Calculated properties

With DFT-HSE06, we obtain for the barium strontium zinc phosphide BaSrZnP₂ in Cmc2₁ a calculated minimum direct band gap of 1.480 eV.

Calculations on the (010) surface of Cs2Cd2SPo2 in C2/m (4.7 Å film) with HISS yield a calculated minimum direct band gap of 2.770 eV.

Calculations on a (0 1 0) slab of CdHg$_2$Te$_3$ in Cc (film thickness 6.9 Å) with HISS yield a calculated minimum direct band gap of 1.864 eV.

Calculations on the (101) surface of Cs2TeCl4Br2 in I4/mmm (12.2 Å film) with GW (G₀W₀@PBEsol) yield a calculated minimum direct band gap of 4.683 eV.